First-principles data

gas-phase ion-pair formation e⁻ + Nb(NtBu) → Nb⁻ + NtBu⁺ (rearranged) + e⁻; r2SCAN-D4//ωB97X-D3(BJ) (remark: not checked against measurements; an atom's spin-orbit lowering may be too small); thermochemical threshold at 0 K 10.52 eV
gas-phase dissociative electron attachment e⁻ + V(NEtMe) → V⁻ + NEtMe; r2SCAN-D4//ωB97X-D3(BJ) (remark: not checked against measurements); thermochemical threshold at 0 K 2.56 eV
gas-phase ion-pair formation e⁻ + BCl3(SMe2) → BCl2(SMe2)⁺ + Cl⁻ + e⁻; PBE0-D3(BJ)//ωB97X-D3(BJ) (remark: not checked against measurements); thermochemical threshold at 0 K 6.76 eV
electron-attachment-induced NH2 loss from gas-phase Zr(NH2)4 giving Zr(NH2)3⁻; ωB97M-V//ωB97X-D3(BJ) (remark: not checked against measurements); thermochemical threshold at 0 K 4.19 eV
gas-phase dissociative ionization e⁻ + SiH2(SMe2) → SiH(SMe2) + H⁺ + 2 e⁻; CCSD(T)//ωB97X-D3(BJ) (remark: not checked against measurements); thermochemical threshold at 0 K 16.84 eV
VF⁺ + O + 2e⁻ channel in electron ionization of gaseous VOF; PBE0-D3(BJ)//ωB97X-D3(BJ) (remark: not checked against measurements); thermochemical threshold at 0 K 13.63 eV
gas-phase electron-impact dissociative ionization AsH(OH) + e⁻ → H⁺ + As(OH) + 2e⁻; PBE0-D3(BJ)//ωB97X-D3(BJ) (remark: not checked against measurements); thermochemical threshold at 0 K 16.39 eV
gas-phase dissociative ionization e⁻ + MoCl2(NCMe) → MoCl2⁺ + MeCN + 2 e⁻, NCMe: acetonitrile; r2SCAN-D4//ωB97X-D3(BJ) (remark: not checked against measurements); thermochemical threshold at 0 K 10.44 eV
electron-impact fragmentation of AsH2I gas into the cation AsH2⁺ and the atomic anion I⁻; PBE0-D3(BJ)//ωB97X-D3(BJ) (remark: not checked against measurements); thermochemical threshold at 0 K 8.63 eV
SnCl2⁺ + H + 2e⁻ channel in electron ionization of gaseous SnHCl2; PBE0-D3(BJ)//ωB97X-D3(BJ) (remark: not checked against measurements); thermochemical threshold at 0 K 10.87 eV
gas-phase dissociative electron attachment e⁻ + Mo(tBu)Cl5 → MoCl5 + tBu⁻; PBE0-D3(BJ)//ωB97X-D3(BJ) (remark: not checked against measurements; the neutral has a lower form); thermochemical threshold at 0 K 0.32 eV
the gas-phase dissociative ionization e⁻ + SiBr2 → SiBr⁺ + Br + 2 e⁻; CCSD(T)//ωB97X-D3(BJ) (remark: not checked against measurements); thermochemical threshold at 0 K 10.89 eV